diamond-cubic Ge, interstitial O (O_i), at the measured lattice, charge 0, C1 but nearly C2 symmetry by RPBE -> mean distance from O to 2 Ge neighbours (for the defect's O, 64-site cell, one k-point) 1.799 Å